Simulation summary

## BN [F-43m], Cr on B's site, charge -2, spin 5/2, about Td symmetry, nucleus: B with 4 N at 1.55 to 1.57 Å, 3.61 Å from the atom with the most spin, mean of 6 alike
r²SCAN on HSE06 geometries results
remark: in a test radical the isotropic part was over 25% off the all-electron value
isotropic ¹¹B hyperfine coupling a: -0.01 MHz
axial ¹¹B hyperfine coupling b (A∥ = a + 2b): 0.46 MHz